DFT results

When Sc7Ni2Te2 [Imm2] is calculated with r2SCAN+rVV10, the G-modulus is 40 GPa and the tensile modulus is 104 GPa.
When a (3 1 1)-oriented surface of Hf6In2N [Fm-3m, No. 225] is calculated with r2SCAN meta-GGA, the specific surface energy is 1.93 J m-2.
We ran r2SCAN meta-GGA on the (101) surface of LiRhHfO4 [Imma] and found that its specific surface energy is 1.42 J m-2.
We ran r2SCAN meta-GGA on HfMoGe [Pnma, No. 62] and found that its G-modulus is 101 GPa and its tensile modulus is 258 GPa.